Crystal & Symmetry & Method & Electron density-of-states effective mass [m0] & Electron effective mass in the lightest direction [m0] & Heaviest principal electron mass [m0] & Energy separation to the next conduction band at the CBM [eV] & DOS effective mass md* for holes [m0] & mh* along the lightest direction [m0] \\
\hline
demicheleite-(Br) (BiSBr) & Pnma & r²SCAN+rVV10 & 1.41 & 0.27 & 1.40 & 0.32 & 2.46 & 1.06 \\